First-principles data

Crystal  Symmetry  Case  measured  Method  Remark  Result
AuNi3Sb8(0001) surface  R-3, No. 148  film thickness 10.9 Å  -  r2SCAN  -  theoretical bandgap 0.00 eV
SnHgNa2Se4(100) surface  I-4, No. 82  film thickness 6.7 Å  -  PBEsol  -  surface energy γ 0.23 J/m²
Cu5Si (pentacopper silicide)  P-62m, No. 189  neutral copper vacancy (next to 10 Cu and 2 Si), 36-atom supercell, Si-rich conditions  -  HSE06  doubtful: it includes the strain energy of another functional's geometry  E_f 0.68 eV
Cs2PdSeTe  Imm2  neutral Cs interstitial, 35-atom cell, from the pure elements  -  optB88-vdW  doubtful: it includes the strain energy of another functional's geometry  E_f 1.16 eV
NiTiSi2  P4/nmm, No. 129  -  -  PET-OMat-S (machine-learned potential)  -  softest optical mode frequency at q = 0 (negative if unstable) 149.7 1/cm
PdNi7GeSi7  Pm  neutral Si vacancy (site 4 of 7), 32-atom cell, from the pure elements  -  r2SCAN+rVV10  -  E_f 1.65 eV
PtFeCr2Zr8  C222, No. 21  -  -  optPBE-vdW  -  D(E) averaged from about 0.4 eV below to about 0.4 eV above EF 1.345 states/eV per atom; near-EF spin polarization -1.00 %
NiSrTeO6(11-20) surface  P312, No. 149  film thickness 5.0 Å  -  r2SCAN+rVV10  -  surface energy γ 1.31 J/m²
SrNiAl2  R3m  Ag substituting for Ni, 7.69% Ag  -  r2SCAN+SOC  -  D(E) averaged from about 0.4 eV below to about 0.4 eV above EF 0.537 states/eV per atom
Pd3Co3Fe2(11-20) surface  P3m1, No. 156  film thickness 5.3 Å  -  PBEsol  -  ⟨dNN⟩ 2.396 Å; separation of the film's two opposite outermost atomic planes 4.216 Å; minimum interatomic distance 2.296 Å
AlTaTi  -  (10-10)-oriented film, around 8 Å in thickness  -  mBEEF  -  E_vac − EF 4.06 eV
LaZrGe  I4/mmm  neutral La vacancy, 30-atom cell, from the pure elements  -  HSE06  doubtful: it includes the strain energy of another functional's geometry  E_f 2.78 eV
chalcopyrite magnesium germanium phosphide  -  substitutional silver impurity at the magnesium site, 1 out of 10  -  r2SCAN+D3(BJ)  -  substitutional energy 2.27 eV
CuAg3(100) surface  P4/nmm, No. 129  film thickness 8.5 Å  -  HSE06  doubtful: it includes the strain energy of another functional's geometry  surface energy γ 1.01 J/m²
BiAgBa(11-20) surface  P-6m2, No. 187  film thickness 9.7 Å  -  HSE06  -  valence band maximum below the vacuum level 3.33 eV
Cu2SiSe3  Cmc21  (100) surface, 5.7 Å film  -  HISS  -  theoretical smallest direct gap 2.989 eV
PdSnSe3  P21/m  sheet, 1 layer  -  r2SCAN+D3(BJ)  -  ⟨dNN⟩ 2.579 Å; height difference Δz between the highest and lowest atoms 6.359 Å; lattice parameter along the a axis 3.813 Å; b-axis lattice constant 6.558 Å
CaBe2Ge2-type Pd2SrSb2  -  -  -  HSE06  -  D(E) averaged from about 0.2 eV below to about 0.2 eV above EF 0.363 states/eV per atom
YIr2GaSi  P4/nmm  (100) surface, 6.1 Å film  -  HSE12s  doubtful: it includes the strain energy of another functional's geometry  surface energy γ 1.81 J/m²
Al2Ir2Mn3Ti  P-4m2, No. 115  substitutional vanadium impurity at the titanium site, 1 out of 4  -  PBEsol  doubtful  substitutional energy 0.60 eV
InAlCl6  -  S substituting for Cl in a sheet, 1 in 24  -  BLYP  -  net μ_spin per cell 1 μB; maximum site-projected spin moment 0.882 μB
Ni5As2(110) surface  Ibam, No. 72  film thickness 10.3 Å  -  PBEsol  -  E_vac − EF 4.65 eV
Al6CoRh2Ru3  Immm, No. 71  neutral rhodium vacancy, supercell of 24 atoms  -  HISS  -  D(E) averaged from about 0.4 eV below to about 0.4 eV above EF 0.225 states/eV per atom
Y4RuIr2  R-3m  neutral Y-on-Ir antisite, 28-atom cell  -  PBEsol  -  D(E) averaged from about 0.4 eV below to about 0.4 eV above EF 0.580 states/eV per atom
CoCeSb2(100) surface  P4/nmm, No. 129  film thickness 6.5 Å  -  PBEsol+SOC  -  D(E) averaged from about 0.2 eV below to about 0.2 eV above EF 1.965 states/eV per atom; maximum site-projected spin moment 0.486 μB; maximum absolute m_orb over all atomic sites 0.618 μB
Hf2YCa3As6(010) surface  C2/m, No. 12  film thickness 11.9 Å  -  PBEsol  -  theoretical bandgap 0.00 eV
CoMgK2H6  P-3, No. 147  neutral native hydrogen interstitial, supercell of 30 atoms  -  HSEsol  -  D(E) averaged from about 0.4 eV below to about 0.4 eV above EF 0.160 states/eV per atom
Pd5MnMg4(110) surface  P4/mmm, No. 123  film thickness 8.5 Å  -  PBEsol  not the ground state  net magnetization 0.45 μB per atom
HfSc5Au8  Cmmm  -  -  HSE06  -  theoretical bandgap 0.00 eV
Sc2Se3 (scandium(III) selenide)  P-3m1, No. 164  2D sheet, 1 layer thick  bulk Sc2Se3 (Fddd): band gap 2.13 eV  rev-vdW-DF2  -  theoretical bandgap 1.34 eV
hP12-tungsten diboride  -  substitutional yttrium impurity at the tungsten site, dopant: Y, 25%  -  r2SCAN  -  lattice parameter along the a axis 3.043 Å; cell length c 14.79 Å; mean dopant-site bond length (CN = 10) 2.679 Å; volumetric strain based on volume per atom 8.196 %
RuV3(001) surface  Cmcm, No. 63  film thickness 6.3 Å  -  WC  -  D(E) averaged from about 0.2 eV below to about 0.2 eV above EF 1.318 states/eV per atom